First-principles data

Ti3VC2N2 in C2/m / PBE / lattice parameter along the a axis: 5.201 angstrom / b-axis length: 3.003 angstrom / unit-cell edge length c: 9.962 angstrom / density: 5.346 g cm⁻³ / mean distance to the closest neighbouring atom: 2.112 angstrom / mean separation ⟨d⟩ between titanium and its 6 closest neighbors: 2.132 angstrom
TaSnSe$_{4}$ in No. 164, neutral Sn-on-Se antisite (SnSe) (next to 3 Ta), 24-atom cell / LDA / electronic density of states near the Fermi level (within about 0.4 eV): 0.416 states/eV per atom
(100)-oriented thorium diantimonide surface in No. 129, 6.5 Å film / rev-vdW-DF2 / electronic density of states near the Fermi level (within about 0.2 eV): 0.868 states/eV per atom
(10-10)-oriented Ti$_{2}$CO surface in No. 166, 3.5 Å film / PBEsol / work function φ: 3.12 eV